## monoclinic Cs<sub>4</sub>Sn<sub>4</sub>Br<sub>5</sub>Cl<sub>7</sub> (Pm, #6)
PBEsol results
remark: doubtful: the cell and its end members may not have kept one structure
enthalpy of mixing ΔH<sub>mix</sub> from the Pnma end members CsSnBr<sub>3</sub> and CsSnCl<sub>3</sub>: 5.644 meV atom⁻¹

## orthorhombic Cs<sub>2</sub>Sn<sub>2</sub>Br<sub>5</sub>Cl (Pmc2<sub>1</sub>, #26)
PBEsol results
remark: doubtful: the cell and its end members may not have kept one structure
enthalpy of mixing ΔH<sub>mix</sub> from the Pnma end members CsSnBr<sub>3</sub> and CsSnCl<sub>3</sub>: 4.411 meV atom⁻¹